First-principles data

Task: estimate the r²SCAN result for Mg5In4 (#193).
Answer: plasma frequency 6.61 eV, Fermi-surface rms average of vF 9.92 ×10⁵ m/s, ρλ 11.7 ×10⁻¹⁶ Ω m², smallest intraband plasma frequency 6.39 eV, maximum Drude plasma frequency 7.02 eV and ρλ along the most favorable axis 10.8 ×10⁻¹⁶ Ω m²

Q: What does r²SCAN give for RuRh5 (P4/mmm)?
A: The Fermi-level density of states is 1.14 per eV per atom.

Task: estimate the r²SCAN+rVV10 result for BaMgHgCl6 (#149).
Answer: hole effective mass in the ab plane 4.2 m₀ and c-axis hole mass mh,c 6.4 m₀

Q: What does r²SCAN give for Y11Ta5O28 (#6)?
A: The E(VB) − E(VB−1) is 2.81 eV.

Q: What does r²SCAN+rVV10 give for NiCoSe4 (#12)?
A: The elastic stiffness C44 is 30.2 GPa, the elastic stiffness C55 is 30.4 GPa, the elastic stiffness C66 is 28.8 GPa, the elastic stiffness C15 is -10.0 GPa, the elastic stiffness C25 is -20.1 GPa and the elastic stiffness C35 is -29.8 GPa.

Task: estimate the r²SCAN result for ScNi4Si2 (#136).
Answer: Sc 3d contribution to N(EF) in states per eV per Sc atom 0.90, Ni 3d contribution to N(EF) in states per eV per Ni atom 0.80 and Si 3p contribution to N(EF) in states per eV per Si atom 0.52

Q: What does r²SCAN give for Pd(SeO3)2 (#14)?
A: The non-SOC r2SCAN band gap is 1.65 eV.

Q: What does r²SCAN+SOC give for Co24Al5 (#217)?
A: The spin-only saturation magnetization μ₀M_s is 1.50 T.

Task: estimate the r²SCAN result for Ni2RuAl3 (#123).
Answer: σ_abs/V for a small spherical nanoparticle in water at λ = 400–700 nm 23 μm²/μm³ and σ_abs/V for a small spherical nanoparticle in water at λ = 700–1350 nm 6.7 μm²/μm³

Q: What does r²SCAN give for Li3Tm3ZrS8 (R-3m)?
A: The zz component of the Li electric-field-gradient tensor in its principal axis system is 0.006 ×10²¹ V/m², the asymmetry parameter η of the Li EFG tensor is 0.38, the magnitude of CQ(Li) is 0.0059 MHz, the max. NQR freq. (Li) is 0.003 MHz, the zz component of the Zr electric-field-gradient tensor in its principal axis system is 0.38 ×10²¹ V/m² and the asymmetry parameter η of the Zr EFG tensor is 0.00.

Task: estimate the r²SCAN+rVV10 result for Na2GaAlTe4 (#82).
Answer: enthalpy of formation -0.7 eV/atom

Q: What does r²SCAN give for La5In (#189)?
A: The La 5d contribution to N(EF) in states per eV per La atom is 1.31, the La 4f contribution to N(EF) in states per eV per La atom is 0.15, the In 5s contribution to N(EF) in states per eV per In atom is 0.044 and the In 5p contribution to N(EF) in states per eV per In atom is 0.46.

Q: What does r²SCAN+rVV10 shifted to the HSE06 gap give for SrCdCl4 (#88)?
A: The photon energy at which the direct absorption coefficient reaches 1 μm⁻¹ is 5.45 eV, the calculated absorption edge offset above Eg is 0.02 eV, the photon energy at which the direct absorption coefficient reaches 10 μm⁻¹ is 5.98 eV, the α_dir(589 nm) is 0.00 per μm and the ideal PCE at 0.5 μm absorber thickness (direct transitions only) is 0.0 %.

Q: What does r²SCAN give for La3ScMg4 (#123)?
A: The plasma frequency is 2.43 eV, the Fermi-surface rms average of vF is 2.91 ×10⁵ m/s, the ρλ is 27.9 ×10⁻¹⁶ Ω m², the smallest intraband plasma frequency is 1.74 eV, the maximum Drude plasma frequency is 2.71 eV and the ρλ along the most favorable axis is 22.3 ×10⁻¹⁶ Ω m².

Task: estimate the r²SCAN result for YRhGa2 (Cmcm).
Answer: Y 4d contribution to N(EF) in states per eV per Y atom 0.82, Rh 4d contribution to N(EF) in states per eV per Rh atom 0.54, Ga 4s contribution to N(EF) in states per eV per Ga atom 0.050 and Ga 4p contribution to N(EF) in states per eV per Ga atom 0.48

Task: estimate the r²SCAN result for YbAgGe (#189).
Answer: zz component of the Ag electric-field-gradient tensor in its principal axis system 2.09 ×10²¹ V/m² and asymmetry parameter η of the Ag EFG tensor 0.51

Q: What does r²SCAN give for LaIrIn4 (#51)?
A: The ρλ figure of merit along the worst transport axis is 68.7 ×10⁻¹⁶ Ω m².

Q: What does HSE06 give for CaYNiSe3 (C2/m)?
A: The calculated energy band gap is 1.3 eV.

Task: estimate the r²SCAN result for Ta3PdCu (I4mm).
Answer: elastic stiffness C11 269 GPa, elastic stiffness C12 190 GPa, elastic stiffness C13 160 GPa, elastic stiffness C33 309 GPa, elastic stiffness C44 96.3 GPa and elastic stiffness C66 109 GPa

Task: estimate the r²SCAN+rVV10 result for LaPSe (#62).
Answer: calculated direct band gap 0.79 eV

Task: estimate the r²SCAN result for Y2AgSn (#11).
Answer: μ0M 0.098 T and spin polarization ratio at the Fermi level 44 %

Q: What does r²SCAN give for KCd(NO2)3 (#146)?
A: The per-atom electron population of the occupied O(2p) states is 4.5 and the occupied O 2p band centre relative to the VBM is -4.30 eV.

Q: What does r²SCAN give for Ti4MoC4N (#166)?
A: The enthalpy of formation is -1.0 eV/atom.

Task: estimate the r²SCAN result for PdAu3Zn6 (#11).
Answer: enthalpy of formation -0.3 eV/atom